First-principles data

Formula	Symmetry	Case	Theory	Remark	Hole mass (harmonic mean over directions) [m_e]
monoclinic gadolinium pyrogermanate	C2/m, monoclinic	-	SCAN+rVV10	doubtful	2.160
monoclinic TiSn3S8 (titanium tin sulfide)	P2/m, monoclinic	nanosheet, 2 layers	rev-vdW-DF2	-	0.352
Rb2InBiI6	R3	-	r²SCAN	-	0.158
monoclinic calcium orthovanadate	C2/m, monoclinic	-	GGA-PBEsol	-	2.200